Computed values

substitutional Zn impurity at a lattice site 2.2 Å beneath the (111) surface of Ir | RPBE on rescaled rev-vdW-DF2 geometries (remark: the same calculation in rev-vdW-DF2 missed its lab check on pure metals) | substitution energy of Zn for Ir relative to bulk Zn and bulk Ir -0.24 eV | energy of the impurity at this site relative to the same kind of site 4.4 Å deep (negative means more stable here) -0.39 eV
Cl substituting for one Al atom at a depth of 2.2 Å in Al/Ir-terminated IrAl(110) | rev-vdW-DF2 (remark: this method missed its lab check on pure metals) | E_sub (Cl from HCl(g) − ½H₂(g), Al to Al(s)) 5.93 eV | energy of the impurity at this site relative to the same kind of site 4.4 Å deep (negative means more stable here) -0.97 eV